Simulation summary

At the TASK on r²SCAN geometries level, 4H-SiC:Mn (P63mc, [Mn] = 3.0×10²¹ cm⁻³, 6.25% of Si sites) (periodic neutral impurity centers of 3m symmetry, pseudo-cubic site with a first shell of 4 C, pristine r2SCAN lattice vectors, non-SOC calculation) (remark: not checked against measurements; another form is close in energy, and other methods may prefer it) shows a mean energy of the second-lowest minority-spin Mn d level in the conduction band (above the valence band edge) of 5.25 eV, a bottom of the second-lowest minority-spin Mn d level in the conduction band (above the valence band edge) of 4.39 eV, a top of the second-lowest minority-spin Mn d level in the conduction band (above the valence band edge) of 6.15 eV, a filling of the second-lowest minority-spin Mn d level in the conduction band of 0.0 % and a share on Mn of the second-lowest minority-spin Mn d level in the conduction band of 39 %.